Simulation summary

With PBEsol on r2SCAN geometries, we obtain for interstitial Cu at the (4,2) single Shockley stacking fault on the (0001) plane of SiC in P6₃mc (polytype 6H, Zhdanov numbers along the outward normal of the Si face, net charge +1) (remark: not checked against measurements) a ΔE_seg (most stable site in or adjacent to the polar fault vs. the side where the guest is lower in energy, < 0 if bound) of -0.004 eV. With PBEsol on r2SCAN geometries, we obtain for O on N's site at the inversion domain boundary of the type IDB* on (10-10) in GaN in P63mc (charge +1) (remark: not checked against measurements) a ΔE_seg (site adjacent to the fault plane, nearest position, negative = segregation favored) of -0.189 eV. Calculations on interstitial fluorine at a coherent (101̄2) twin boundary in Ru in P6₃/mmc with RPBE on r2SCAN geometries (remark: not checked against measurements) yield an E_seg at the most favorable fault site, negative for attraction to the fault of -1.926 eV. Calculations on As in place of one Si atom 3.0 Å below the Co/Si-terminated CoSi(100) surface with BEEF-vdW on rescaled rev-vdW-DF2 geometries (remark: the same calculation in rev-vdW-DF2 missed its lab check on pure metals) yield an energy of the impurity at this site relative to the same kind of site 4.4 Å deep (negative means more stable here) of -0.08 eV.